Calculated properties

Crystal  Space group  System  Theory  Remark  Result  expt.
LiMgIn  #194  -  r²SCAN+rVV10  -  formation energy per atom -0.20 eV per atom  -
usovite-type Ba₂CaCoV₂F₁₄  -  -  r²SCAN+U  -  rigidity modulus 30 GPa; Young's modulus of elasticity 79 GPa  -
ScAsS  #62  -  r2SCAN  -  formation energy per atom -1.46 eV per atom  -
Sc₃MoN₄  #2  start: HSE06  G₀W₀@HSE06  -  lowest direct HSE06+G0W0 bandgap 0.70 eV; G0W0 offset of the lowest direct gap above the band gap (HSE06 starting point) 0.20 eV  -
cadmium tin diphosphide chalcopyrite  -  -  r²SCAN with independent particles and HSE06's gap  -  difference in optical absorption threshold between polarizations 0.11 eV; ion-clamped dielectric constant within the independent-particle approximation (IPA) 9.92; maximum theoretical power conversion efficiency (PCE) of a solar absorber layer 500 nm thick 29.4 %; α(589 nm) 6.55 per μm  electronic permittivity 10 (chalcopyrite)
Ti₂Si₂O₇  #12  -  HSE06  -  formation energy per atom -3.00 eV per atom  -
NbCo2B  P21/c  wavelength: 920, thickness: 10  PBEsol, for the best-conducting or the mean polarisation  above a zero of ε1 at 0.59 eV that is too damped to count  first plasmon energy Ep (best-conducting or mean polarisation) 21.40 eV  -
YAlS₃  #40  -  r2SCAN  -  static relative permittivity 8.0  -
Hf3Ta2B6  Cmmm  -  r2SCAN  -  formation energy per atom -0.89 eV per atom  -
Sc6Ru5Ag  P-3m1  -  r2SCAN  -  electrical resistivity at 300 K 8.4 micro-ohm cm  -
Na₂Pb(BO₃)₂  #148  -  r2SCAN  -  rigidity modulus 42 GPa; Young's modulus of elasticity 107 GPa  -
Cd2Si2AsP3  C2  -  strained cells' levels (r²SCAN, without spin-orbit coupling)  -  deformation potential constant for holes 0.9 eV  -
molybdenum sulfoselenide  #164  -  PBEsol, with HSE06's band energies  -  electron mobility weighted by the density-of-states effective mass to the power 3/2 480 cm² V⁻¹ s⁻¹; mobility of electrons along the unique axis c of a uniaxial crystal 24 cm² V⁻¹ s⁻¹  -
GdTe2  Immm  -  r2SCAN  -  average volume per atom 31.6 A^3/atom  -
iron(III) tellurate  #136  -  r2SCAN  -  computed direct gap Eg^dir 1.60 eV  -
discandium trisulfide  #71  -  r2SCAN  -  average volume per atom 21.6 A^3/atom  -
Cu₂GaAlS₄  #82  -  r²SCAN+rVV10  -  net magnetic moment μ 0.00 μ_B/atom  -
K2HgSnSe4  I-42m  -  HSEsol, of the electrons alone, at long wavelengths  -  n_max − n_min 0.436; index of refraction (n) 2.387  -
Cr₄SnS₈  #216  -  Boltzmann equation in r²SCAN  -  fractional contribution of intermode tunnelling to κph at T = 300 K from the phonon Boltzmann equation in r2SCAN 1.20 %; mean relative phonon linewidth at 300 K (BTE, r2SCAN) 0.54 %  -
Ca₂LaTaO₆  #7  -  r2SCAN  -  formation energy per atom -3.46 eV per atom  -
Ag5InSn  P21/m  -  r2SCAN  -  r2SCAN square-wire resistivity ρ (w = 8 nm, T = 300 K) 19.6 micro-ohm cm  -
Ba₃In₂Te₂S₄  #44  temperature: 900, bands: hse06, carriers: holes, doping: 19  AMSET without the carriers' screening of phonons (r²SCAN's bands fitted to HSE06's, with spin-orbit coupling)  -  AMSET thermopower at 900 K for 10¹⁹ cm⁻³ hole doping 429 uV/K; AMSET-calculated p-type power factor maximized over carrier concentration at 900 K 1.7 μW/(cm K²); p-type PF_max (AMSET, best axis, 900 K) 3.8 μW/(cm K²); AMSET peak σS² along the most favorable axis divided by σS² along the least favorable axis at equal p-type doping and 900 K 67.6; peak p-type ZT at 900 K with an assumed lattice thermal conductivity 0.14  -
Ta₂Ni₃Se₈  #55  -  r2SCAN  -  rigidity modulus 25 GPa; Young's modulus of elasticity 59 GPa  -
Bi₂InTe₄  #166  -  r²SCAN+rVV10  -  ratio of the second-largest to the largest principal plasma energy 0.92; solar absorptivity of a planar surface 41 %; visible light transmittance of a film 10 nm thick 14 %; localised surface plasmon Q factor (−ε1/ε2) for 633 nm light 0.00; optical reflectivity at a wavelength of 633 nm 53 %; reflectance contrast between polarisations at 633 nm 8 points  -